First-principles data

When Rb2ScPuO6 [Fm-3m, cubic] is calculated with r²SCAN, the atomic volume is 14.4 Å³ per atom.